Task: estimate the r2SCAN with HSE06 band edges result for a Mn-on-Ta substitution in Ta3NaO8 (space group #72) (Wyckoff 8j, x = 0.24, y = 0.26, z = 0).
Answer: (2-/3-) level relative to the valence band maximum 3.63 eV and (2-/3-) level's depth below the conduction band minimum 0.60 eV